* Re on Ga2AsP(001): r2SCAN with HSE06 band edges (remark: this method failed a lab check: a barrier's change between two contacts on one III–V crystal; this method failed a lab check: a barrier's change between two nitrides or other such compounds on Si or Ge) n-type Schottky barrier 0.98 eV, p-type Schottky barrier 0.82 eV
* P42/mnm TaO2 (100) contact on P4/nmm ThOTe (001): r2SCAN+rVV10 with HSE06 band edges (remark: this method failed a lab check: a barrier's change between two metals on one substrate) n-type Schottky barrier -0.09 eV, p-type Schottky barrier 0.63 eV
* Al on In2AsP(110): r2SCAN with HSE06 band edges (remark: this method failed a lab check: a barrier's change between two contacts on one III–V crystal; this method failed a lab check: a barrier's change between two nitrides or other such compounds on Si or Ge) n-type Schottky barrier -0.12 eV, p-type Schottky barrier 0.87 eV
* P6/mmm YGa2 (10-11) contact on F-43m InSb (110): r2SCAN+rVV10 with HSE06 band edges (remark: this method failed a lab check: a barrier's change between two metals on one substrate) n-type Schottky barrier -0.42 eV, p-type Schottky barrier 0.51 eV
* P42/mnm IrO2(110) on I222 Ag2BaSnS4(001): r2SCAN+rVV10 with HSE06 band edges (remark: this method failed a lab check: a barrier's change between two metals on one substrate) n-type Schottky barrier 1.09 eV, p-type Schottky barrier 0.23 eV
* TiRu on Si(110): r2SCAN with HSE06 band edges (remark: this method failed its lab check) n-type Schottky barrier 0.50 eV, p-type Schottky barrier 0.62 eV
* P63/mmc NiAs(10-10) on F-43m InP(110): r2SCAN+rVV10 with HSE06 band edges (remark: this method failed a lab check: a barrier's change between two metals on one substrate) n-type Schottky barrier 0.39 eV, p-type Schottky barrier 0.99 eV
* Rh2Si/Si (001), with P segregation: r2SCAN with HSE06 band edges (remark: this method failed its lab check) n-type Schottky barrier 0.49 eV, p-type Schottky barrier 0.63 eV
* HfNi2Si2/3C-SiC (001): r2SCAN with HSE06 band edges (remark: this method failed its lab check) n-type Schottky barrier 0.70 eV, p-type Schottky barrier 1.52 eV
* ZrRu2 on AlGaN2(000-1): r2SCAN with HSE06 band edges (remark: this method failed its lab check) n-type Schottky barrier 1.29 eV, p-type Schottky barrier 2.89 eV
* P4/mmm MnPt (001) contact on P4mm PbTiO3 (100): r2SCAN+rVV10 with HSE06 band edges (remark: this method failed a lab check: a barrier's change between two metals on one substrate) n-type Schottky barrier 0.32 eV, p-type Schottky barrier 2.54 eV
* Fm-3m PtIn2(111) on F-43m LiZnP(110): r2SCAN+rVV10 with HSE06 band edges (remark: this method failed a lab check: a barrier's change between two metals on one substrate) n-type Schottky barrier 1.15 eV, p-type Schottky barrier 0.70 eV